Compound & Symmetry & System & Functional & Result \\
\hline
In$_2$MnRuSc$_4$ & P4/mmm & (100) slab & r2SCAN & surface formation energy 1.21 J/m^2 \\
AuGaO$_5$Pd$_2$ & C2/m & - & r2SCAN & magnetization M 0.02 μB/atom \\
LaV3O6 & P42/n & - & r2SCAN+U & mass density 5.75 g/cm³ \\
Mg$_5$O$_8$V$_3$ & Cmcm & - & r2SCAN+U & mass density 4.34 g/cm³; E$_{compound}$ − E$_{competing}$ phases 10 meV/atom \\
GeIrNa$_2$O$_6$ & P2$_1$/c & - & r2SCAN & volume per atom 10.2 A^3/atom \\
O$_4$Sn$_3$ & P2$_1$/c & - & r2SCAN+rVV10 & mass density 6.18 g/cm³; atomisation energy per atom 4.76 eV/atom \\
Ti2NbO5 & Pmn21 & no spin & r2SCAN+U & volume per atom 10.9 A^3/atom \\
Be$_{16}$CoFe$_3$Si$_4$ & P$\bar{4}$3m & - & r2SCAN & mass density 4.06 g/cm³; E$_{compound}$ − E$_{competing}$ phases 10 meV/atom; atomisation energy per atom 4.25 eV/atom; DOS at the Fermi level 0.19 per eV per atom \\
MoP$_2$Tc & P$\bar{6}$m2 & - & a learned potential, quasi-harmonic to first order, on a structure that the potential relaxed and DFT didn't & thermal expansion coefficient along the c axis at 300 K from a machine-learned potential 5.5 ×10⁻⁶ K⁻¹ \\
HgLi$_2$Te$_2$ & I$\bar{4}$2d & - & r2SCAN+rVV10 & mass density 5.49 g/cm³; E$_{compound}$ − E$_{competing}$ phases 105 meV/atom; atomisation energy per atom 2.46 eV/atom \\
LiTlCd3Zn7Co2S13 & Cm & - & r2SCAN & maximum magnetic moment on an individual atom 2.35 Bohr magnetons; saturation magnetization 0.00 T; energy advantage of parallel spin alignment over the best alternative arrangement -79.4 meV per magnetic atom \\
Cu$_3$InO$_3$ & P6$_3$/mmc & - & r2SCAN & mass density 5.59 g/cm³; E$_{compound}$ − E$_{competing}$ phases 195 meV/atom; atomisation energy per atom 4.03 eV/atom \\